Computed values

When a substitutional W impurity at the vanadium site in VTiSi4 (Amm2) (on 1 of 6 sublattice sites) is calculated with DFT-PBE, the lattice parameter along the a axis is 3.574 angstrom, the cell length b is 3.486 angstrom, the c lattice constant is 13.31 angstrom, the mean distance between the dopant and its 10 nearest neighbours is 2.655 angstrom and the relative change in mean atomic volume is 0.718 %. We ran DFT-PBEsol on a substitutional Mo impurity at the Si site (site 2 of 5) in silicon carbide (P3m1) (on 1 of 20 sublattice sites) and found that its lattice parameter along the a axis is 3.100 angstrom, its c lattice constant is 12.69 angstrom, its mean distance between the dopant and its 4 nearest neighbours is 2.006 angstrom and its relative change in mean atomic volume is 1.448 %. When Bi2Sb2SeTe5 (P1) is calculated with DFT (LDA), the lattice parameter along the a axis is 4.242 angstrom, the cell length b is 7.357 angstrom, the c lattice constant is 10.15 angstrom, the mass density is 7.442 g/cc, the average nearest-neighbor distance ⟨dNN⟩ is 2.954 angstrom and the mean separation ⟨d⟩ between selenium and its 3 closest neighbors is 2.827 angstrom. When a substitutional Cl impurity at the O site in copper(II) oxide (P42/mmc) (on 1 of 16 sublattice sites) is calculated with DFT-PBEsol, the lattice parameter along the a axis is 2.930 angstrom, the c lattice constant is 5.175 angstrom, the mean distance between the dopant and its 4 nearest neighbours is 2.208 angstrom and the relative change in mean atomic volume is 3.707 %. When thallium arsenic selenide (R3m) is calculated with DFT-r2SCAN, the lattice parameter along the a axis is 10.17 angstrom and the c lattice constant is 7.110 angstrom. In experiments on it, a = 9.8, c = 7.08 Å. When a substitutional Ru impurity at the Ir site in AlCu6Ir (P4/mmm) (on 1 of 4 sublattice sites) is calculated with DFT-PBE, the lattice parameter along the a axis is 3.734 angstrom, the c lattice constant is 7.202 angstrom, the mean distance between the dopant and its 12 nearest neighbours is 2.616 angstrom and the relative change in mean atomic volume is -0.086 %. We ran DFT-PBEsol on a slab cut parallel to the (010) plane of ZrSiN2F2 (film thickness ~7 Å, plane indexed on the ordered lattice) and found that its lattice parameter along the a axis is 6.059 angstrom, its cell length b is 9.582 angstrom, its average nearest-neighbor distance ⟨dNN⟩ is 1.744 angstrom and its thickness between the outermost atoms is 7.349 angstrom. We ran DFT-PBEsol on a substitutional Si impurity at the Ga site (site 3 of 3) in Ga4Mo3Ti3 (Amm2) (with 12.5% silicon) and found that its lattice parameter along the a axis is 3.371 angstrom, its cell length b is 9.467 angstrom, its c lattice constant is 9.501 angstrom, its mean distance between the dopant and its 9 nearest neighbours is 2.560 angstrom and its relative change in mean atomic volume is -0.778 %. We ran DFT-r2SCAN on chalcopyrite BeSnAs2 (I-42d) and found that its lattice parameter along the a axis is 5.612 angstrom and its c lattice constant is 11.29 angstrom. When a substitutional Al impurity at the Zn site in ZnSr2N2 (I4/mmm) (on 1 of 5 sublattice sites) is calculated with DFT-PBEsol, the lattice parameter along the a axis is 3.820 angstrom, the c lattice constant is 12.73 angstrom, the mean distance between the dopant and its 2 nearest neighbours is 1.772 angstrom and the relative change in mean atomic volume is 0.545 %. We ran PBE+D3(BJ) on a substitutional Sb impurity at the S site (site 1 of 4) in ordered In0.25Ga0.75S (P3m1) (on 1 of 16 sublattice sites) and found that its lattice parameter along the a axis is 3.649 angstrom, its c lattice constant is 16.02 angstrom, its mean distance between the dopant and its 3 nearest neighbours is 2.826 angstrom and its relative change in mean atomic volume is 2.690 %. We ran DFT-r2SCAN on a substitutional In impurity at the Sn site in Sn2Au7Cs4 (R-3m) (on 1 of 4 sublattice sites) and found that its lattice parameter along the a axis is 6.942 angstrom, its c lattice constant is 29.68 angstrom, its mean distance between the dopant and its 4 nearest neighbours is 2.750 angstrom and its relative change in mean atomic volume is 0.310 %. When a substitutional Ta impurity at the Ti site in Ti2SiGeO8 (Immm) (on 1 of 6 sublattice sites) is calculated with DFT-PBEsol, the lattice parameter along the a axis is 5.704 angstrom, the cell length b is 6.360 angstrom, the c lattice constant is 6.364 angstrom, the mean distance between the dopant and its 6 nearest neighbours is 1.968 angstrom and the relative change in mean atomic volume is 1.289 %. We ran DFT-PBEsol on Ge5Si (P21) and found that its lattice parameter along the a axis is 5.649 angstrom, its cell length b is 5.648 angstrom and its c lattice constant is 8.892 angstrom. We ran DFT-PBEsol on Cu2Sb-type MnAlGe (P4/nmm) and found that its lattice parameter along the a axis is 3.849 angstrom and its c lattice constant is 5.824 angstrom. In the lab, it shows a = 3.91, c = 5.943 Å (tetragonal, X-ray diffraction). When a substitutional Sb impurity at the Sn site (site 1 of 2) in Sn2Ag3Li3 (Pmm2) (on 1 of 8 sublattice sites) is calculated with DFT-PBE, the lattice parameter along the a axis is 4.781 angstrom, the cell length b is 6.148 angstrom, the c lattice constant is 5.019 angstrom, the mean distance between the dopant and its 12 nearest neighbours is 2.975 angstrom and the relative change in mean atomic volume is 0.300 %.